DFT results

unsupported (001) nanosheet comprising 6 cationic layers of orthorhombic Pca21-ZrO$_2$, polar axis c, 1×2 cell, with 2 × (OH⁻ added on the positive face and H⁺ added on the negative face), doped with 2 Sm for Zr and 1 O vacancy per 53 Å² cell, dopants in the outermost cation layer at the polarization's negative face by LDA on r2SCAN+rVV10 geometries (remark: not checked against measurements) -> E$_{sol}$(Sm), bixbyite Sm$_2$O$_3$ consumed, monoclinic ZrO$_2$ released -0.672 eV per Sm